DFT results

- tetragonal (P42/nmc) ZrO2 with Lu on 3.12% of the cation sites and Ta on 3.12% of the cation sites, stress-free, one quasi-random Zr30LuTaO64 cell: HSE06 (remark: the same calculation in r2SCAN+rVV10 missed its lab check; functionals disagree widely) mean static permittivity (at fixed strain) 87.7, lowest principal static permittivity (at fixed strain) 22.2, middle principal static permittivity (at fixed strain) 97.3, highest principal static permittivity (at fixed strain) 143.8